First-principles data

Al4PAs2Sb [R3m] by PET-MAD-S 1.6 (machine-learned potential) → enthalpy of formation -0.51 eV/atom
La6Zn4AlSi [I4/mmm] by r2SCAN+SOC → enthalpy of formation -0.37 eV/atom
BaSr3AsSe2I [Pm, monoclinic] by WC (remark: doubtful: it includes the strain energy of another functional's geometry) → enthalpy of formation -1.75 eV/atom
ordered K2S0.5Se0.5 [R-3m, rhombohedral] by LDA (remark: doubtful: it includes the strain energy of another functional's geometry) → enthalpy of formation -1.15 eV/atom
Ge3Se2Te [C2/c, monoclinic] by PBEsol → enthalpy of formation -0.17 eV/atom
HfIrCuAl [F-43m] by MACE-MPA-0 (machine-learned potential) → enthalpy of formation -0.66 eV/atom
Nb2BAs [P63/mmc, hexagonal] by LDA → enthalpy of formation -0.75 eV/atom
CdLaPt2Al2 [P-3m1, trigonal] by r2SCAN → enthalpy of formation -0.93 eV/atom
YZr3N4 [Pm-3m] by LDA → enthalpy of formation -2.15 eV/atom
CuAlF6 [R-3] by PBEsol+D3(BJ) (remark: doubtful: it includes the strain energy of another functional's geometry) → enthalpy of formation -2.33 eV/atom
Ge4Si [C2/m] by LDA → enthalpy of formation 0.01 eV/atom
VWIr2 [Cmmm, orthorhombic] by TPSS → enthalpy of formation -0.38 eV/atom
YRuAl2 [Cmcm, orthorhombic] by r2SCAN → enthalpy of formation -0.63 eV/atom
RbLi5Bi2 [P3m1] by PBEsol+D3(BJ) → enthalpy of formation -0.50 eV/atom
ordered Mg0.75Hg0.25O [P3m1, trigonal] by r2SCAN → enthalpy of formation -2.20 eV/atom
Ca2In [I4/mmm] by HSE06 (remark: doubtful: it includes the strain energy of another functional's geometry) → enthalpy of formation -0.34 eV/atom
ScCdAg2 [P4mm, tetragonal] by PBEsol → enthalpy of formation -0.19 eV/atom
MgScNO [Pmma, orthorhombic] by r2SCAN → enthalpy of formation -2.46 eV/atom
Mg3YCu4 [P4/mmm] by r2SCAN → enthalpy of formation -0.07 eV/atom
NbZn2Al [P4/mmm, tetragonal] by SevenNet-l3i5 (machine-learned potential) → enthalpy of formation -0.30 eV/atom
WMoIrAl [Pmmm, orthorhombic] by PBEsol → enthalpy of formation -0.26 eV/atom
Hg3STe2 [Imm2, orthorhombic] by rev-vdW-DF2 → enthalpy of formation -0.18 eV/atom
PbCd4SeTe4 [R3m, rhombohedral] by r2SCAN → enthalpy of formation -0.52 eV/atom
WS3 [Pmma, orthorhombic] by AM05 (remark: doubtful: it includes the strain energy of another functional's geometry) → enthalpy of formation -0.02 eV/atom